Calculations on trigonal GaAl5N5P [P3m1, trigonal] ((0001) biaxial strain, ε = +2%) with DFT (r2SCAN) (remark: doubtful) yield an E_strain of 7.732 meV atom⁻¹.
Calculations on orthorhombic ordered Cd0.5Zn0.5S0.5Se0.5 [Pmm2, orthorhombic] (+2.4% biaxial (001) strain at constant perpendicular cell length) with MACE-MPA-0 (machine-learned potential) yield an E_strain of 9.003 meV atom⁻¹ and an average in-plane stress (tensile positive) of 2.287 GPa.
With DFT (r2SCAN), we obtain for Li3BrICl [Cc] (-1.5% biaxial strain in the (100) plane) an E_strain of 1.438 meV atom⁻¹ and an average in-plane stress (tensile positive) of -0.610 GPa.
With PET-OMat-S (machine-learned potential), we obtain for L21 MnCo2Si (+1% biaxial (001) strain at constant perpendicular cell length) an E_strain of 3.124 meV atom⁻¹ and an average in-plane stress (tensile positive) of 4.383 GPa.
With DFT (r2SCAN), we obtain for chalcopyrite MgSnP2 (+2.4% axial strain in the [110] direction) an E_strain of 3.256 meV atom⁻¹ and a σ (uniaxial, tension positive) of 1.723 GPa.
Calculations on cubic Bi12SnO20 [I23, cubic] (-2.4% axial strain in the [111] direction) with DFT-PBEsol yield an E_strain of 2.021 meV atom⁻¹ and a σ (uniaxial, tension positive) of -1.665 GPa.
With DFT-PBEsol, we obtain for hexagonal CsScS2 [P63/mmc, hexagonal] (-4.5% axial strain in the [1-100] direction) an E_strain of 12.23 meV atom⁻¹ and a σ (uniaxial, tension positive) of -3.410 GPa.
With DFT-PBEsol, we obtain for orthorhombic ordered Ga0.2In0.8P0.4As0.6 [Imm2, orthorhombic] ((001) biaxial strain, ε = +1%) an E_strain of 1.343 meV atom⁻¹ and an average in-plane stress (tensile positive) of 0.822 GPa.